Computed values

Compound, Symmetry, Theory, Remark, Formation energy referenced to the Cmcm phases of NbSi2 and TiSi2 [meV atom⁻¹]
Ti3NbSi8, Cm, vdW-DF, doubtful: it includes the strain energy of another functional's geometry, -1.106
TiNbSi4, P-1, AM05, doubtful: it includes the strain energy of another functional's geometry, 3.636